{"compound": "MoSi2", "space_group": "I4/mmm, No. 139", "system": "vacancy-assisted chromium migration, Mo-site substitutional–vacancy pair, vacancy also on the Mo site", "method": "optB86b-vdW on r²SCAN geometries", "remark": "not checked against measurements; may not be converged with the cell's size", "binding energy of the solute–vacancy pair (positive values mean binding) [eV]": 0.04}
{"compound": "RhSi", "space_group": "Pnma, No. 62", "system": "vacancy-assisted molybdenum migration, replacing rhodium, paired with a rhodium vacancy, b the shortest and c the longest axis", "method": "PBEsol on r²SCAN geometries", "remark": "not checked against measurements", "binding energy of the solute–vacancy pair (positive values mean binding) [eV]": 0.21}
{"compound": "Mo3Al", "space_group": "Pm-3n, No. 223", "system": "vacancy-assisted rhenium migration, Mo-site substitutional–vacancy pair, vacancy also on the Mo site", "method": "PBEsol on r²SCAN geometries", "remark": "not checked against measurements", "binding energy of the solute–vacancy pair (positive values mean binding) [eV]": 0.15}
{"compound": "NbB2", "space_group": "P6/mmm", "system": "Ga migration by the vacancy mechanism, on Nb's site, paired with a vacancy of Nb", "method": "RPBE on r²SCAN geometries", "remark": "not checked against measurements", "binding energy of the solute–vacancy pair (positive values mean binding) [eV]": 0.32}
{"compound": "NiSi", "space_group": "Pnma", "system": "Hf migration by the vacancy mechanism, on Ni's site, paired with a vacancy of Ni, axes b < a < c", "method": "PBEsol on r²SCAN geometries", "remark": "not checked against measurements; the host rearranges differently round the pair and the lone vacancy", "binding energy of the solute–vacancy pair (positive values mean binding) [eV]": 0.71}
{"compound": "ZrB2", "space_group": "P6/mmm, No. 191", "system": "vacancy-assisted chromium migration, Zr-site substitutional–vacancy pair, vacancy also on the Zr site", "method": "PBEsol on r²SCAN geometries", "remark": "not checked against measurements; may not be converged with the cell's size", "binding energy of the solute–vacancy pair (positive values mean binding) [eV]": 0.41}
{"compound": "NiSi2", "space_group": "Fm-3m, No. 225", "system": "vacancy-assisted molybdenum migration, Ni-site substitutional–vacancy pair, vacancy also on the Ni site", "method": "PBEsol on r²SCAN geometries", "remark": "not checked against measurements", "binding energy of the solute–vacancy pair (positive values mean binding) [eV]": 0.16}
{"compound": "Ta2AlC", "space_group": "P63/mmc, No. 194", "system": "vacancy-assisted antimony migration, Al-site substitutional–vacancy pair, vacancy also on the Al site", "method": "r²SCAN", "remark": "not checked against measurements", "binding energy of the solute–vacancy pair (positive values mean binding) [eV]": 0.54}
{"compound": "MoC", "space_group": "P-6m2, No. 187", "system": "vacancy-assisted rhenium migration, Mo-site substitutional–vacancy pair, vacancy also on the Mo site", "method": "r²SCAN", "remark": "not checked against measurements; a structure wasn't relaxed in its final electronic state", "binding energy of the solute–vacancy pair (positive values mean binding) [eV]": 0.07}
{"compound": "Ru2Al3", "space_group": "I4/mmm, No. 139", "system": "vacancy-assisted tungsten migration, Al-site substitutional–vacancy pair, vacancy also on the Al site", "method": "PBEsol on r²SCAN geometries", "remark": "not checked against measurements", "binding energy of the solute–vacancy pair (positive values mean binding) [eV]": 0.23}
{"compound": "IrAl", "space_group": "Pm-3m", "system": "Si migration by the vacancy mechanism, on Ir's site, paired with a vacancy of Ir", "method": "r²SCAN", "remark": "not checked against measurements; the ideal crystal is unstable in this method", "binding energy of the solute–vacancy pair (positive values mean binding) [eV]": 0.14}
{"compound": "NbC", "space_group": "Fm-3m, No. 225", "system": "vacancy-assisted tin migration, Nb-site substitutional–vacancy pair, vacancy also on the Nb site", "method": "r²SCAN", "remark": "not checked against measurements", "binding energy of the solute–vacancy pair (positive values mean binding) [eV]": 0.05}
{"compound": "NbN", "space_group": "P-6m2, No. 187", "system": "vacancy-assisted tin migration, N-site substitutional–vacancy pair, vacancy also on the N site", "method": "RPBE on r²SCAN geometries", "remark": "not checked against measurements", "binding energy of the solute–vacancy pair (positive values mean binding) [eV]": 0.51}
{"compound": "ZrC", "space_group": "Fm-3m, No. 225", "system": "vacancy-assisted platinum migration, C-site substitutional–vacancy pair, vacancy also on the C site", "method": "PBEsol on r²SCAN geometries", "remark": "not checked against measurements", "binding energy of the solute–vacancy pair (positive values mean binding) [eV]": 0.26}
{"compound": "Ta2N", "space_group": "P-31m, No. 162", "system": "vacancy-assisted cadmium migration, Ta-site substitutional–vacancy pair, vacancy also on the Ta site", "method": "PBEsol on r²SCAN geometries", "remark": "not checked against measurements", "binding energy of the solute–vacancy pair (positive values mean binding) [eV]": 0.45}
{"compound": "ZrN", "space_group": "Fm-3m, No. 225", "system": "vacancy-assisted rhodium migration, N-site substitutional–vacancy pair, vacancy also on the N site", "method": "PBEsol on r²SCAN geometries", "remark": "not checked against measurements", "binding energy of the solute–vacancy pair (positive values mean binding) [eV]": 0.03}
{"compound": "V2AlC", "space_group": "P63/mmc, No. 194", "system": "vacancy-assisted indium migration, Al-site substitutional–vacancy pair, vacancy also on the Al site", "method": "r²SCAN", "remark": "not checked against measurements", "binding energy of the solute–vacancy pair (positive values mean binding) [eV]": 0.19}
{"compound": "Ti2AlC", "space_group": "P63/mmc, No. 194", "system": "vacancy-assisted zirconium migration, Al-site substitutional–vacancy pair, vacancy also on the Al site", "method": "optB86b-vdW on r²SCAN geometries", "remark": "not checked against measurements", "binding energy of the solute–vacancy pair (positive values mean binding) [eV]": 0.03}
{"compound": "RhAl", "space_group": "Pm-3m, No. 221", "system": "vacancy-assisted calcium migration, Al-site substitutional–vacancy pair, vacancy also on the Al site", "method": "RPBE on r²SCAN geometries", "remark": "not checked against measurements", "binding energy of the solute–vacancy pair (positive values mean binding) [eV]": -0.05}
{"compound": "TiSi2", "space_group": "Cmcm", "system": "Sc migration by the vacancy mechanism, on Ti's site, paired with a vacancy of Ti, axes a < c < b", "method": "r²SCAN", "remark": "not checked against measurements", "binding energy of the solute–vacancy pair (positive values mean binding) [eV]": 0.03}
{"compound": "VN", "space_group": "P-6m2", "system": "Mg migration by the vacancy mechanism, on V's site, paired with a vacancy of V", "method": "optB86b-vdW on r²SCAN geometries", "remark": "not checked against measurements; a structure wasn't relaxed in its final electronic state", "binding energy of the solute–vacancy pair (positive values mean binding) [eV]": 0.62}
{"compound": "AuAl2", "space_group": "Fm-3m", "system": "Cd migration by the vacancy mechanism, on Al's site, paired with a vacancy of Al", "method": "optB86b-vdW on r²SCAN geometries", "remark": "not checked against measurements", "binding energy of the solute–vacancy pair (positive values mean binding) [eV]": 0.06}
{"compound": "Ni3Si", "space_group": "Pm-3m, No. 221", "system": "vacancy-assisted silver migration, Ni-site substitutional–vacancy pair, vacancy also on the Ni site", "method": "optB86b-vdW on r²SCAN geometries", "remark": "not checked against measurements", "binding energy of the solute–vacancy pair (positive values mean binding) [eV]": 0.33}
{"compound": "NbSi2", "space_group": "P6222, No. 180", "system": "vacancy-assisted gold migration, Nb-site substitutional–vacancy pair, vacancy also on the Nb site", "method": "r²SCAN", "remark": "not checked against measurements", "binding energy of the solute–vacancy pair (positive values mean binding) [eV]": 0.36}